triclinic Cs4Mo2O9 in P1
functional: r²SCAN+U
remark: without LO-TO splitting
top zone-centre optical mode: 949 1/cm